DFT results

LaBO3 in R-3c, rhombohedral; DD-r²SCANH with spin-orbit coupling; excess of the least direct gap over the band gap by DD-r2SCANH: 0.00 eV
Ba2Be2HfO6 in C222; DD-r²SCANH with spin-orbit coupling; excess of the least direct gap over the band gap by DD-r2SCANH: 0.20 eV
Sr4Bi2O in I4mm; DD-r²SCANH with spin-orbit coupling; excess of the least direct gap over the band gap by DD-r2SCANH: 0.16 eV
LiLuO2 in P3m1; DD-r²SCANH with spin-orbit coupling; excess of the least direct gap over the band gap by DD-r2SCANH: 0.00 eV